Simulation summary

| compound | space group | functional | remark | result |
|---|---|---|---|---|
| RuO2 | P42/mnm | RPBE//rev-vdW-DF2 | not checked against measurements; open d shells are described poorly without a U | Δ_fG at T = 200 °C, harmonic, referenced to Ru(s) + O2(g) at p(O2) = 1 bar -0.514 eV atom⁻¹; Δ_fG at T = 300 °C, harmonic, referenced to Ru(s) + O2(g) at p(O2) = 1 bar -0.451 eV atom⁻¹; Δ_fG at T = 400 °C, harmonic, referenced to Ru(s) + O2(g) at p(O2) = 1 bar -0.388 eV atom⁻¹ |
| HfCl3 | P63/mcm | rev-vdW-DF2 | not checked against measurements; has imaginary modes; open d shells are described poorly without a U | Δ_fG at T = 200 °C, harmonic, referenced to Hf(s) + Cl2(g) at p(Cl2) = 1 bar -1.549 eV atom⁻¹; Δ_fG at T = 300 °C, harmonic, referenced to Hf(s) + Cl2(g) at p(Cl2) = 1 bar -1.492 eV atom⁻¹; Δ_fG at T = 400 °C, harmonic, referenced to Hf(s) + Cl2(g) at p(Cl2) = 1 bar -1.435 eV atom⁻¹ |
| C40 VSi2 | P6222 | RPBE//rev-vdW-DF2 | not checked against measurements | ΔG_f(200 °C), harmonic approximation -0.432 eV atom⁻¹; ΔG_f(300 °C), harmonic approximation -0.428 eV atom⁻¹; ΔG_f(400 °C), harmonic approximation -0.423 eV atom⁻¹ |
| Mo4P3 | Pnma | rev-vdW-DF2 | not checked against measurements | free energy of formation from the elements (solid Mo + black phosphorus) at 200 °C, harmonic approximation -0.556 eV atom⁻¹; free energy of formation from the elements (solid Mo + black phosphorus) at 300 °C, harmonic approximation -0.554 eV atom⁻¹; free energy of formation from the elements (solid Mo + black phosphorus) at 400 °C, harmonic approximation -0.551 eV atom⁻¹ |
| ScZn12 | I4/mmm | optB88-vdW//rev-vdW-DF2 | not checked against measurements | ΔG_f(200 °C), harmonic approximation -0.117 eV atom⁻¹; ΔG_f(300 °C), harmonic approximation -0.115 eV atom⁻¹; ΔG_f(400 °C), harmonic approximation -0.113 eV atom⁻¹ |
| Sc3P | Pnma | r2SCAN+rVV10//rev-vdW-DF2 | not checked against measurements; counts from a magnetic state of an element, which rev-vdW-DF2 finds nonmagnetic | free energy of formation from the elements (solid Sc + black phosphorus) at 200 °C, harmonic approximation -0.905 eV atom⁻¹; free energy of formation from the elements (solid Sc + black phosphorus) at 300 °C, harmonic approximation -0.902 eV atom⁻¹; free energy of formation from the elements (solid Sc + black phosphorus) at 400 °C, harmonic approximation -0.900 eV atom⁻¹ |
| Nb3Cl7 | Cmce | rev-vdW-DF2 | not checked against measurements | Δ_fG at T = 200 °C, harmonic, referenced to Nb(s) + Cl2(g) at p(Cl2) = 1 bar -1.142 eV atom⁻¹; Δ_fG at T = 300 °C, harmonic, referenced to Nb(s) + Cl2(g) at p(Cl2) = 1 bar -1.083 eV atom⁻¹; Δ_fG at T = 400 °C, harmonic, referenced to Nb(s) + Cl2(g) at p(Cl2) = 1 bar -1.024 eV atom⁻¹ |
| palladinite (PdO) | - | rev-vdW-DF2 | not checked against measurements; counts from a falsely ferromagnetic state of an element | Δ_fG at T = 200 °C, harmonic, referenced to Pd(s) + O2(g) at p(O2) = 1 bar -0.309 eV atom⁻¹; Δ_fG at T = 300 °C, harmonic, referenced to Pd(s) + O2(g) at p(O2) = 1 bar -0.260 eV atom⁻¹; Δ_fG at T = 400 °C, harmonic, referenced to Pd(s) + O2(g) at p(O2) = 1 bar -0.212 eV atom⁻¹ |
| MoF6 | Pnma | rev-vdW-DF2 | not checked against measurements; has imaginary modes | Δ_fG at T = 200 °C, harmonic, referenced to Mo(s) + F2(g) at p(F2) = 1 bar -2.261 eV atom⁻¹; Δ_fG at T = 300 °C, harmonic, referenced to Mo(s) + F2(g) at p(F2) = 1 bar -2.199 eV atom⁻¹; Δ_fG at T = 400 °C, harmonic, referenced to Mo(s) + F2(g) at p(F2) = 1 bar -2.139 eV atom⁻¹ |
| MoAl3 | C2/m | rev-vdW-DF2 | not checked against measurements | ΔG_f(200 °C), harmonic approximation -0.277 eV atom⁻¹; ΔG_f(300 °C), harmonic approximation -0.271 eV atom⁻¹; ΔG_f(400 °C), harmonic approximation -0.265 eV atom⁻¹ |
| epsilon-TiH2 | I4/mmm | r2SCAN+rVV10//rev-vdW-DF2 | not checked against measurements | Δ_fG at T = 200 °C, harmonic, referenced to Ti(s) + H2(g) at p(H2) = 1 bar -0.316 eV atom⁻¹; Δ_fG at T = 300 °C, harmonic, referenced to Ti(s) + H2(g) at p(H2) = 1 bar -0.266 eV atom⁻¹; Δ_fG at T = 400 °C, harmonic, referenced to Ti(s) + H2(g) at p(H2) = 1 bar -0.216 eV atom⁻¹ |
| C15 ZrZn2 | Fd-3m | rev-vdW-DF2 | not checked against measurements | ΔG_f(200 °C), harmonic approximation -0.276 eV atom⁻¹; ΔG_f(300 °C), harmonic approximation -0.270 eV atom⁻¹; ΔG_f(400 °C), harmonic approximation -0.264 eV atom⁻¹ |